Computed values

Within r2SCAN, V₄Pt₂CN (P-3m1, No. 164) is found to have an elastic constant C14 of -1.3 GPa.